First-principles data

Formula  Case  Method  Remark  Result
fluorinated monoclinic HfO2(-111) surface with 18.3 F atoms per nm²  recoil ejection of HfF from the surface, single trajectory, E_recoil = 22.28 eV, HfF with its bridging ligands kicked collectively along the outward normal, 3 Hf–O + 3 Hf–F + 1 F–Hf bonds to the surface, Hf depth 2.23 Å below the top atom, cell area 1.31 nm², 0 K, leaving fragment = kicked atoms + ligands still attached − any lost  r²SCAN molecular dynamics  -  kinetic energy of the departing fragment along the normal (at 12.83 fs) 19.88 eV; kinetic energy of the departing fragment along the normal (at 23.14 fs) 17.54 eV; kinetic energy of the departing fragment along the normal (at 36.39 fs) 15.12 eV; kinetic energy of the departing fragment along the normal (at 50.23 fs) 12.84 eV; kinetic energy of the departing fragment along the normal (at 65.19 fs) 9.94 eV; kinetic energy of the departing fragment along the normal (at 82.41 fs) 6.58 eV
clean amorphous InGaZnO4 after replacing O with 2 F at 3.4 nm⁻²  recoil ejection of ZnF from the surface, kick along the outward normal to the group ZnF as a whole with ligands that it shared with its neighbours, which has 2 Zn-O, 2 Zn-F and 1 F-Ga bonds to the surface and whose Zn lies 1.20 Å below the highest atom, 1.16 nm² cell at 0 K, one trajectory after a recoil of 7.585 eV, the departing fragment being the kicked atoms with any ligands that hung on them, less any that have broken away  r²SCAN molecular dynamics  may be off, as the trajectory didn't conserve energy well; a learned potential made the glass  kinetic energy of the departing fragment along the normal (at 14.04 fs) 6.07 eV; kinetic energy of the departing fragment along the normal (at 28.33 fs) 4.42 eV; kinetic energy of the departing fragment along the normal (at 44.14 fs) 3.36 eV; kinetic energy of the departing fragment along the normal (at 64.76 fs) 2.32 eV; kinetic energy of the departing fragment along the normal (at 88.76 fs) 1.82 eV; kinetic energy of the departing fragment along the normal (at 115.76 fs) 1.04 eV
initially bare W(110), then modified (added H: 7.1 per nm²)  recoil ejection of WH from the surface, kick along the outward normal to the group WH as a whole with ligands that it shared with its neighbours, which has 10 W-W, 2 W-H and 2 H-W bonds to the surface and whose W lies 1.07 Å below the highest atom, 0.85 nm² cell at 0 K, one trajectory after a recoil of 11.43 eV, the departing fragment being the kicked atoms with any ligands that hung on them, less any that have broken away  r²SCAN molecular dynamics  -  kinetic energy of the departing fragment along the normal (at 167.08 fs) 1.24 eV; kinetic energy of the departing fragment along the normal (at 215.22 fs) 0.86 eV; kinetic energy of the departing fragment along the normal (at 267.94 fs) 0.74 eV
initially bare α-Al2O3(0001), then modified (O replaced by 2 F: 10.2 per nm²)  recoil ejection of AlF from the surface, kick along the outward normal to the group AlF as a whole with ligands that it shared with its neighbours, which has 1 Al-O, 3 Al-F and 1 F-Al bonds to the surface and whose Al lies 2.74 Å below the highest atom, 1.37 nm² cell at 0 K, one trajectory after a recoil of 19.17 eV, the departing fragment being the kicked atoms with any ligands that hung on them, less any that have broken away  r²SCAN molecular dynamics  -  kinetic energy of the departing fragment along the normal (at 72.32 fs) 0.83 eV; kinetic energy of the departing fragment along the normal (at 113.93 fs) 0.81 eV; kinetic energy of the departing fragment along the normal (at 163.69 fs) 0.22 eV; kinetic energy of the departing fragment along the normal (at 218.76 fs) 0.08 eV; kinetic energy of the departing fragment along the normal (at 293.63 fs) 0.12 eV
rearranged form of amorphous Si3N4 with NH2 and NH, then modified (added HF: 3.4 per nm²)  recoil ejection of Si from the surface, kick along the outward normal to the Si atom and not to its ligands, which has 3 Si-N and 1 Si-F bonds to the surface or its ligands and lies 2.02 Å below the highest atom, 1.16 nm² cell at 0 K, one trajectory after a recoil of 19.0 eV, the departing fragment being the kicked atoms with any ligands that hung on them, less any that have broken away  r²SCAN molecular dynamics  a learned potential made the glass  kinetic energy of the departing fragment along the normal (at 112.81 fs) 1.17 eV; kinetic energy of the departing fragment along the normal (at 135.27 fs) 1.13 eV